{"compound": "monoclinic Br8H2Np", "space_group": "C2/m", "method": "r2SCAN+rVV10", "occupied Br 4p band centre relative to the VBM [eV]": -1.40}
{"compound": "InBrCl4", "space_group": "C2/c", "method": "r2SCAN+rVV10", "occupied Cl 3p band centre relative to the VBM [eV]": -2.17}
{"compound": "monoclinic H2I3Tl", "space_group": "C2/c", "method": "r2SCAN+rVV10", "occupied I 5p band centre relative to the VBM [eV]": -1.48}
{"compound": "tetragonal CaSn4Te5", "space_group": "I4/mmm", "method": "r2SCAN+rVV10", "occupied Te 5p band centre relative to the VBM [eV]": -3.03}
{"compound": "cubic Rb2NaCmBr6", "space_group": "Fm-3m", "method": "r2SCAN+rVV10", "occupied Br 4p band centre relative to the VBM [eV]": -1.26}
{"compound": "tetragonal Br2Cl4NpRb2", "space_group": "I4/mmm", "method": "r2SCAN+U", "occupied Br 4p band centre relative to the VBM [eV]": -1.12, "Cl 3p electron count per atom (filled states)": 5.4, "occupied Cl 3p band centre relative to the VBM [eV]": -1.68}
{"compound": "triclinic BrISe2Zr", "space_group": "P-1", "method": "r2SCAN+rVV10", "occupied Br 4p band centre relative to the VBM [eV]": -2.90}
{"compound": "rhombohedral I6K2LiSb", "space_group": "R3", "method": "r2SCAN+rVV10", "occupied I 5p band centre relative to the VBM [eV]": -1.42}
{"compound": "monoclinic Bi3CuS5", "space_group": "C2/m", "method": "r2SCAN", "occupied S 3p band centre relative to the VBM [eV]": -3.37}
{"compound": "monoclinic BiCs3La2Te6", "space_group": "C2/m", "method": "r2SCAN+rVV10", "occupied Bi 6s band centre relative to the VBM [eV]": -10.16, "Bi 6p electron count per atom (filled states)": 2.4, "Te 5s electron count per atom (filled states)": 1.8, "occupied Te 5s band centre relative to the VBM [eV]": -9.57, "Te 5p electron count per atom (filled states)": 4.8, "occupied Te 5p band centre relative to the VBM [eV]": -1.02}
{"compound": "orthorhombic CdCsTe3Tm", "space_group": "Cmcm", "method": "r2SCAN+rVV10", "occupied Te 5s band centre relative to the VBM [eV]": -10.56, "Te 5p electron count per atom (filled states)": 4.9, "occupied Te 5p band centre relative to the VBM [eV]": -1.90}
{"compound": "orthorhombic AgKSe3Zr", "space_group": "Cmcm", "method": "r2SCAN+rVV10", "occupied Se 4p band centre relative to the VBM [eV]": -2.88}